Calculated properties

## orthorhombic ZrPtSi2 [#31], +3% biaxial (001) strain at constant perpendicular cell length
LDA results
calculated energy gap: 0.00 eV

## HfNbO4 [I41/a]
AM05 results
calculated energy gap: 0.00 eV

## KAu3S2 [C2/m]
LDA results
calculated energy gap: 1.10 eV

## MgHg3Zn2S6 [P3m1], -0.75% uniaxial strain along [0001]
HSE06@PBE results
calculated energy gap: 1.25 eV